DFT results

Crystal & System & Method & Remark & Mean Born effective charge of Sc along a [e] & Mean Born effective charge of Sc along b [e] & Mean Born effective charge of Sc along c [e] & Mean Born effective charge of O along a [e] & Mean Born effective charge of O along b [e] & Mean Born effective charge of O along c [e] \\
\hline
anatase TiO2 with 1 Sc for Ti and 1 Sb for Ti in 16 formula units & lowest arrangement found, stress-free, space group Pm, the ideal anatase cell's axes a ≤ b & PBEsol on r²SCAN+rVV10 geometries & not checked against measurements & 4.65 & 4.32 & 4.08 & -3.10 & -3.08 & -2.73 \\